First-principles data

r²SCAN-D4/SMD//B3LYP-D4 with 12 explicit outer waters predicts that the aqueous half-reaction [MoOF4(OH)]²⁻ + H⁺ + e⁻ ⇌ [MoF4(OH)2]²⁻ (remark: the method's mean absolute error on like measurements is 0.30 V) has a standard reduction potential on the SHE scale of -0.54 V.

r²SCAN + T-matrix and Boltzmann transport predicts that an iron-for-boron substitution (Fe_B) in zinc blende boron monoarsenide (charge-neutral, 1 unpaired spin) (remark: this method missed its lab check; leaves out scattering by the defect's spin or reorientation; rough, as its spin state depends on the k-points) has a defect concentration giving Δκ_L/κ_L,0 = −10% at 300 K of 3.5e+17 cm⁻³ and a defect concentration giving Δκ_L/κ_L,0 = −50% at 300 K of 3.7e+18 cm⁻³.

HSE06 on r²SCAN geometries gives a Zn atom (bonded to 3 O; to 4 O without the defect; 2.48 Å from the defect) at an O vacancy holding two H (charge +2; as one H on metal and a hydroxyl; the missing O was bonded to 1 In, 1 Ga and 1 Zn; nearest metals In at 2.0 Å, Ga at 2.0 Å, Zn at 2.5 Å, Zn at 2.9 Å and Ga at 2.9 Å) in a-InGaZnO4 (cooling rate 3 K/ps) (remark: such values missed their lab check; a learned potential made the glass) a ⁶⁷Zn C_Q of 59.2 MHz.

r²SCAN+rVV10 predicts that an inhibitor layer of hexanethiol (bound by HexSH + OH* → C6H13S* + H2O) on amorphous HfO2 with 6.7 OH per nm² (1.19 nm² cell) (remark: this method missed its lab check on layers' densities and losses; one patch of a glass that a learned potential made; the full layer is unfavourable at 200 °C and 100 Pa) has a number of molecules per unit area at saturation (until sites run out or further molecules gain over 0.8 eV less than the first) of 4.2 molecules per nm².

transition-state theory on r²SCAN+rVV10 gives the reaction SiH3CH3(g) → SiH3* + CH3* (dissociative adsorption) at the two atoms of one dimer (bare Si and bare Si) on otherwise H-covered Si(001) with a (2×1) reconstruction (2.36 nm² surface cell) (remark: this method missed its lab check on barriers) a log10 of the rate in s⁻¹ per unoccupied site for gas-phase reactant at 1 Torr crossing the barrier at 400 °C of -4.2, a log10 of the rate in s⁻¹ per unoccupied site for gas-phase reactant at 1 Torr crossing the barrier at 600 °C of -2.7, a log10 of the rate in s⁻¹ per unoccupied site for gas-phase reactant at 1 Torr crossing the barrier at 800 °C of -1.7, a log10 of the rate in s⁻¹ per unoccupied site for gas-phase reactant at 1 Torr crossing the barrier at 1000 °C of -1.0, a log10 k (s⁻¹) for barrier crossing from the adsorbed state, 400 °C of 3.3 and a log10 k (s⁻¹) for barrier crossing from the adsorbed state, 600 °C of 5.4.

ωB97X-D3(BJ) predicts that gaseous WCl3(OH)⁺ (doublet, cation of: trichloro(hydroxo)tungsten) has a distance between the central W atom and a coordinating Cl atom of 2.187 Å, a r(W-O) of 1.804 Å, a smallest Cl–W–Cl valence angle of 105 °, a largest chlorine–tungsten–chlorine bond angle of 114 °, a smallest Cl–W–O bond angle of 105 ° and a maximum bond angle θ(Cl-W-O) of 124 °.

transition-state theory on r²SCAN+rVV10 predicts that bis(tert-butylimido)bis(dimethylamido)molybdenum adsorbed on bare (001) face of TiSi2 in the C54 structure (Strukturbericht notation) (1.57 nm² supercell) (remark: not checked against measurements; includes a rearrangement of the surface; the adsorbed molecule has a nearly broken bond; the slab has a lower form) has an Arrhenius E_a for molecular desorption at 250 °C of 3.67 eV, a log10(A_des / s⁻¹) for molecular desorption at 250 °C of 24.6, a log10 of the first-order rate constant for molecular desorption in s⁻¹ at 150 °C of -19.2, a log10 of the first-order rate constant for molecular desorption in s⁻¹ at 250 °C of -10.8, a log10 of the first-order rate constant for molecular desorption in s⁻¹ at 350 °C of -5.2 and a log10 of the first-order rate constant for molecular desorption in s⁻¹ at 450 °C of -1.1.

RPBE//rev-vdW-DF2 predicts that Al(Me-amd)(CH3) adsorbed on Ni(111) (Me-amd: N,N'-dimethylacetamidinate) (remark: the same calculation in rev-vdW-DF2 missed its lab check) has a formation energy w.r.t. Al(s) + CH4(g) + NH3(g) + H2(g) of 4.99 eV.

r²SCAN gives the Σ55 (9-52)[11-2] symmetric tilt grain boundary in bcc Ta (remark: not checked against measurements; may depend on the cell's size) a W_sep referenced to bulk-cut surfaces after relaxation of 4.31 J/m2.

r²SCAN+rVV10 predicts that the reaction Ru(tmm)(CO)3 → C7H5O3Ru* + H* (by C-H scission; Ru(tmm)(CO)3 = tricarbonyl(trimethylenemethane)ruthenium) at a full inhibitor layer of ethanol (bound by EtOH → C2H5O* + ½ H2; 5.9 per nm²), less one molecule per cell, on clean Mo(110) (1.54 nm² supercell) (remark: the inhibitors move aside, over an unknown barrier; the reference layer relaxed to a lower form) has a reacting C-H distance at the transition state of 1.65 Å, a reacting H-Mo distance at the transition state of 1.76 Å and a reacting C-Mo distance at the transition state of 2.26 Å.

ωB97M-V//ωB97X-D3(BJ) predicts that the gas-phase dissociation Ge(OH)(Me-amd)⁺ → Ge(OH) + Me-amd⁺ (rearranged) (Me-amd: N,N'-dimethylacetamidinato) (remark: not checked against measurements) has a dissociation energy (T = 0 K) of 4.27 eV.

r²SCAN+rVV10 gives the 180° DW on (010) in o-ZrO2 (Pca21) (tetragonal pattern kept, polar layers shifted by half a cell, +1% biaxial strain perpendicular to the polar axis) (remark: not checked against measurements) a DW energy of 251.6 mJ/m², a barrier for the whole wall to move one step, with oxygen staying in its cation tetrahedron of 54.5 mJ/m², an intrinsic coercive field for rigid wall motion at 0 K, with O atoms staying within their cation tetrahedra of 3.0 MV/cm, a cross-wall polarization change (O staying in its cation tetrahedron) of 99.8 μC/cm2 and a dilatation normal to the domain wall of 8 pm.

r²SCAN predicts that a pair made of an oxygen interstitial and a carbon-for-aluminum substitution (O_i–C_Al) in alpha-aluminium oxide (charge -1, C1 symmetry, local vibrational mode: the 2nd highest of 3, mainly a stretch of O-C) has a fractional contribution of the defect's carbon atom to the kinetic energy of the mode of 0.55, a fraction of the mode's kinetic energy on one O atom 1.34 Å from the defect C atom of 0.34, a fractional contribution of the defect's oxygen atom to the kinetic energy of the mode of 0.04 and an angle between the c axis and the displacement of the defect C atom of 51 °.

ωB97M-V//ωB97X-D3(BJ) predicts that gaseous VO2 (name: vanadium dioxide) (remark: not checked against measurements; not a one-electron transition, so may not be a spectrum's first strong band) has an E(neutral) − E(anion) with both at the neutral equilibrium geometry of 1.85 eV and a vertical electron detachment energy of the anion of 2.00 eV.

HSE predicts that a chromium-for-indium substitution (Cr_In) in cubic indium sesquioxide (charge +1, spin 1, on the In site with 6 O at a mean 2.19 Å, about C2 symmetry, nucleus: In with 6 O at 2.16 to 2.30 Å, 3.79 Å from the atom with the most spin, mean of 2 alike) (remark: the isotropic part lacks core polarization) has a ¹¹⁵In hyperfine A-tensor eigenvalue with the smallest absolute value of 9.87 MHz, an intermediate-magnitude principal value of the ¹¹⁵In hyperfine tensor of 10.0 MHz and a largest-magnitude principal value of the ¹¹⁵In hyperfine tensor of 11.3 MHz.

ωB97X-D3(BJ) predicts that gaseous MgBr(NH2)⁺ (doublet, cation of: amidobromomagnesium) has a ZPE of 0.668 eV, a smallest harmonic wavenumber of 49 cm⁻¹ and a highest harmonic vibrational frequency of 3514 cm⁻¹.

r²SCAN-D4//ωB97X-D3(BJ) gives the gas-phase dissociative electron attachment e⁻ + TaHF3 → TaF3 + H⁻ (remark: not checked against measurements) a thermochemical threshold E_th(0 K) of 2.08 eV.

PBE0-D3(BJ)//ωB97X-D3(BJ) predicts that gaseous AsCl2(SMe) (name: dichloro(methanethiolato)arsine) (remark: not checked against measurements) has an IE_v of 9.44 eV, an IE_ad of 9.03 eV, an E(neutral) − E(anion) with both at the neutral equilibrium geometry of 0.27 eV, an adiabatic electron affinity E_ea of 1.64 eV and a vertical electron detachment energy of the anion of 3.08 eV.

HISS gives H at an interstitial site in amorphous Ga-Zn oxide (Ga:Zn = 5:1 at. ratio) (remark: a learned potential made the glass; not checked against measurements; some of its traps are shallow in r2SCAN, and may ionise in a larger cell) a SD over sites of E(OH beside 2 trapped e⁻) − E(hydride) at q = -1 of 0.39 eV.

r²SCAN+rVV10 gives MoCl5 adsorbed on pristine NiSi(010) in the Pnma setting, where b is the smallest lattice parameter (1.13 nm² supercell) (remark: the slab has a lower form) a d_min(Mo_molecule–Si_surface) of 2.54 Å, a d_min(Cl_molecule–Si_surface) of 2.21 Å, a d_min(Cl_molecule–Ni_surface) of 2.26 Å, a maximum Mo-Cl bond strain in the molecule on adsorption of 19 % and a net charge of the adsorbed molecule by Bader charge analysis of -1.59 e.

PBE0-D3(BJ)//ωB97X-D3(BJ) predicts that the fragmentation of an isolated InO(OH) molecule into InO⁻ and OH upon electron attachment (remark: not checked against measurements) has a thermochemical threshold E_th(0 K) of 0.78 eV.

rev-vdW-DF2//r²SCAN+rVV10 predicts that the reaction O-H* + SiMe2(NMe2)2 → O-SiMe2(NMe2)* + HNMe2 (SiMe2(NMe2)2 = bis(dimethylamino)dimethylsilane) on TiN(111) with a full monolayer of O at the next-layer N lattice sites and 1/3 ML H bonded to O (0.93 nm² supercell) (remark: r2SCAN+rVV10 missed its lab check on barriers; from a constrained structure, not a true saddle) has an activation energy from the adsorbed state of 1.43 eV and a transition-state energy referenced to the reactants at infinite separation of 0.35 eV.

r²SCAN+SOC + Boltzmann transport with a constant mean free path gives InPbRh3S2 (No. 166) (relaxed using the r2SCAN functional) (remark: not checked against measurements) a relative resistivity change in a transverse magnetic field (orbital effect, averaged over three axes, B times mean free path of 100 T nm) of 1.2 %, a relative resistivity change in a transverse magnetic field (orbital effect, averaged over three axes, B times mean free path of 1000 T nm) of 62 %, an orbital LMR at B × MFP = 100 T nm (mean of three axes) of 0.24 % and an orbital LMR at B × MFP = 1000 T nm (mean of three axes) of 4.7 %.

B2GP-PLYP-D3(BJ)//ωB97X-D3(BJ) predicts that gaseous SiEtF2 (name: ethyldifluorosilicon) has an adiabatic electron affinity E_ea of 1.52 eV.